At the optB88-vdW level, the (100) surface of ScRuPtSn (space group I-4m2) (6.4 Å film) (remark: doubtful: it includes the strain energy of another functional's geometry) shows a surface formation energy of 1.6 J m-2.

At the DFT-PBEsol level, a slab model of the (11-20) surface of Ca2N (calcium subnitride) (ca. 7 Å thick, outermost calcium exchanged for barium) shows a vacuum work function of 1.9 eV.

According to DFT (r2SCAN), the (110) surface of Ti2CrCo (space group P4/mmm) (10.4 Å film) (remark: doubtful) has a surface formation energy of 1.8 J m-2.

At the MACE-MPA-0 (machine-learned potential) level, the (110) surface of MgTaPt2 (space group P4/mmm) (10.1 Å film) shows a surface formation energy of 1.7 J m-2.

At the DFT (LDA) level, tetragonal MgSc2Fe (space group P4/mmm, no. 123) (remark: doubtful: it includes the strain energy of another functional's geometry) shows an E_f of -0.2 eV/atom.

According to vdW-DF3-opt1, Li incorporated on the Mg sublattice (LiMg) (site 1 of 2) in rhombohedral ordered Mg0.4Cd0.6S (space group R3m, no. 160) (substitution level 1/8) has a substitution energy of 1.9 eV.

According to DFT (r2SCAN), the (10-11) surface plane of hexagonal LaC8 (space group P6/mmm, no. 191) (film 12.7 angstroms in thickness) has a vacuum work function of 1.9 eV.

According to HSEsol, the (0 0 1) surface plane of tetragonal CdSe (cadmium(II) selenide) (space group P42/mnm, no. 136) (film 6.5 angstroms in thickness) (remark: doubtful: it includes the strain energy of another functional's geometry) has a surface formation energy of 0.4 J m-2.

At the hybrid DFT (HSE06) level, the (10-10) surface plane of trigonal Pd2AuAgSn4 (space group P-3m1, no. 164) (film 10.8 angstroms in thickness) shows a density of states N(E) averaged over approximately E_F ± 0.2 eV of 0.395 states/eV per atom.

According to HLE17, the neutral Hf vacancy (VHf) (site 1 of 4) in a sheet of Hf4TiSSe9 (30-atom supercell) (remark: doubtful: the moment doesn't fit the electron count, so bands are partly filled on this k-mesh) has a total magnetization of the cell of 0.667 μB and a largest atomic spin magnetic moment of 0.513 μB.

At the DFT-PBEsol level, NaSnF2Cl (space group P21/m) (remark: doubtful) shows a directional harmonic mean hole mass ⟨1/m_h*⟩⁻¹ of 1.489 m_0.

At the DFT (r2SCAN) level, the (10-10) surface plane of trigonal Hf2VC3 (space group P-3m1, no. 164) (film 10.9 angstroms in thickness) shows a vacuum work function of 3.3 eV.

According to DFT-PBEsol, the (111) surface of Hf2Ru6C (space group Fm-3m) (18.3 Å film) has a surface formation energy of 2.8 J m-2.

At the DFT (r2SCAN) level, Sn substituting for In (site 1 of 2) in In2Al4P5As (space group P3m1) (25% Sn) shows a unit-cell edge length a of 3.981 Å, a cell parameter along the c axis of 19.93 Å, a mean dopant–neighbour distance over the 4 closest atoms of 2.638 Å and a relative change in mean atomic volume of 0.901 %.

According to hybrid DFT (HSE06), a neutral Hf-on-Zr antisite in Hf2ZrTiN2 (space group Amm2) (24-atom cell) has a density of states N(E) averaged over approximately E_F ± 0.4 eV of 0.342 states/eV per atom.

At the DFT (r2SCAN) level, Hf incorporated on the Zr sublattice (HfZr) (site 1 of 3) in monoclinic Zr6TiC7 (space group C2/m, no. 12) (substitution level 1/18) shows a substitution energy of -0.1 eV.

According to DFT (r2SCAN), trigonal La2Pd6B (space group P-3m1, no. 164) has an average volume per atom of 18 Å³/atom.

According to hybrid DFT (HSE06), a neutral H interstitial in Sc2Ge2Se5 (space group Cm) (36-atom cell) has a computed largest energy gap near the Fermi level of 1.207 eV and a computed electronic gap between occupied and empty levels of 0.000 eV.

According to DFT (r2SCAN), Ir incorporated on the Ca sublattice (IrCa) in CaO (burnt lime) (substitution level 1/16) (remark: doubtful: differences from other cells or methods may come from unequal k-meshes, smearings or other settings) has a largest atomic spin magnetic moment of 0.664 μB.

According to HISS, Al substituting for Ga in Sc4Rh2Ga (space group R-3m) (1 in 4) has a density of states N(E) averaged over approximately E_F ± 0.4 eV of 0.380 states/eV per atom.

At the HISS level, a neutral Zn-on-Cd antisite defect (ZnCd) in monoclinic CdSnZnO3 (space group P21/m, no. 11) (24-atom supercell) shows a computed largest energy gap near the Fermi level of 2.097 eV and a computed electronic gap between occupied and empty levels of 2.097 eV.

At the DFT-PBEsol level, Al incorporated on the Fe sublattice (AlFe) in tetragonal FePd2Au (space group P4/mmm, no. 123) (substitution level 1/8) shows a density of states N(E) averaged over approximately E_F ± 0.4 eV of 0.657 states/eV per atom, a spin polarization around the Fermi energy of -50.48 %, a total magnetization of the cell of 25.2 μB and a largest atomic spin magnetic moment of 3.096 μB.

At the DFT-PBEsol level, the (10-10) surface of AcOH (space group R-3m) (4.8 Å film) shows an electron affinity χ of 2.1 eV.

According to MACE-MPA-0 (machine-learned potential), the (0 1 0) surface plane of orthorhombic HfGeO4 (hafnium germanate) (space group Cmmm, no. 65) (film 13.3 angstroms in thickness) has a surface formation energy of 1.0 J m-2.